Calculated properties

bare ruthenium(0001), reaction SiH2(NEt2)2 → C8H21N2Si* + H* (by C-H scission; SiH2(NEt2)2 = bis(diethylamino)silane) at a full inhibitor layer of (dimethylamino)trimethylsilane (bound by SiMe3(NMe2) → SiC5H14N* + ½ H2; 1.9 per nm²), 1.57 nm² surface unit cell by r2SCAN+rVV10 (remark: an unconfirmed saddle; the inhibitors move aside, over an unknown barrier) -> reacting C···H separation at the transition state 1.54 Å, reacting H···Ru separation at the transition state 1.70 Å, reacting C···Ru separation at the transition state 2.30 Å
amorphous InGaZnO4 with a low mass density of 5.24 g cm⁻³, O atom (bonded to 1 Ga and 3 Zn at 1.88 to 2.04 Å), quenched structure 1, no defects by HSE06 on r2SCAN geometries (remark: such values missed their lab check; a learned potential made the glass; the sign means little, as η is near 1) -> C_Q(¹⁷O) 1.95 MHz